Simulation summary

According to MACE-MPA-0 (machine-learned potential), HfSi2C3 [P3m1, trigonal] has a cell volume per atom of 12.5 Å3/atom. According to MACE-MPA-0 (machine-learned potential), β-Ge3N4 [P63/m] (at 5 GPa) has a cell volume per atom of 12.3 Å3/atom. At the DFT (LDA) level, Ta3Ru [Fm-3m] shows a cell volume per atom of 15.9 Å3/atom. According to AM05, CuTlO2 [R-3m, rhombohedral] has a cell volume per atom of 15.4 Å3/atom.